In2Al3P4Sb (010) surface in Cm, No. 8, thickness t = 6.1 Å by HSE => E_vac − E_VBM 5.79 eV
NbMoSe2Te2 in P-6m2, Fe substituting for Nb, 1 in 4 by r2SCAN+rVV10 (remark: doubtful: a missing or small moment may come from starting with too little spin, or none) => N(E) within ~0.4 eV of EF 0.405 states/eV per atom
BaAl2O4 in P6_322, No. 182, P-on-O substitution (P_O) (5-fold site), sublattice concentration 1/24 by DD-RSH-CAM => calculated gap between the highest occupied and lowest unoccupied levels 2.784 eV, net spin magnetic moment per cell 1 Bohr magnetons, largest local magnetic moment (spin contribution) 0.357 Bohr magnetons
GeO2 in Ima2, No. 46, Bi-on-Ge substitution (Bi_Ge), sublattice concentration 1/12 by LDA => net spin magnetic moment per cell 1 Bohr magnetons, largest local magnetic moment (spin contribution) 0.345 Bohr magnetons